DFT results

| formula | symmetry | case | method | remark | result |
|---|---|---|---|---|---|
| cubic Ge (germanium) | Fd-3m, #227 | P replacing Ge at the 90° Lomer dislocation, Burgers vector 1/2⟨110⟩, line along ⟨110⟩, glide plane (001), core structure: 5/7 ring, one defect per 16.1 Å of line | DFT-r2SCAN | the crystal between the cell's cores is strongly sheared | nearest-neighbor distance of P at the dislocation core, charge state +1 2.32 Å; net atomic charge of P at the dislocation core from Löwdin population analysis, charge state +1 0.10 e; separation between the most favourable binding site and the centre of the dislocation core in charge state +1 4.5 Å; excess Voronoi volume of its most stable site in the clean dislocation core, for charge state +1 -10.7 % |
| Al | Fm-3m | P on Al's site at the 1/2⟨110⟩ 60° dislocation, Burgers vector 1/2⟨110⟩, line along ⟨110⟩, glide plane (111), one defect per 8.5 Å of line | DFT-PBEsol | - | P nearest-neighbour distance at the dislocation core 2.43 Å; net charge of P at the dislocation core from Löwdin population analysis -0.11 e; core-centre distance of the minimum-energy site 3.0 Å; excess Voronoi volume of the lowest-energy site, evaluated in the undecorated dislocation core 6.3 % |
| hexagonal GaN (gallium(III) nitride) | P6<sub>3</sub>mc, #186 | P substituting for N at a mixed (a+c) threading dislocation, b = 1/3⟨11-23⟩, line direction [0001], slip plane (1-100), lowest-energy core found, one defect every 10.4 Å along the line | DFT-r2SCAN | - | nearest-neighbor distance of P at the dislocation core, charge state 0 1.83 Å; net atomic charge of P at the dislocation core from Löwdin population analysis, charge state 0 0.24 e; separation between the most favourable binding site and the centre of the dislocation core in charge state 0 3.6 Å; excess Voronoi volume of its most stable site in the clean dislocation core, for charge state 0 15.9 % |
| hexagonal Ru (ruthenium metal) | P6<sub>3</sub>/mmc, #194 | phosphorus on the ruthenium site at the prism-plane a-type edge dislocation, b = 1/3⟨11-20⟩, line direction [0001], slip plane (1-100), one defect per 8.5 Å of dislocation line | DFT-PBEsol | - | d<sub>NN</sub>(P) in the bulk 2.61 Å; Löwdin charge of P in the bulk -0.14 e |